Simulation summary

At the HSE06 level, Ga5AlAs4Sb2 (P3m1) (+1.2% equibiaxial strain in (0001)) shows a calculated smallest direct gap of 0.241 eV.
According to HSE06, MgAg2SiTe4 (I-42m) (-1% uniaxial strain along [110]) has a volume of 31.2 Å³/atom.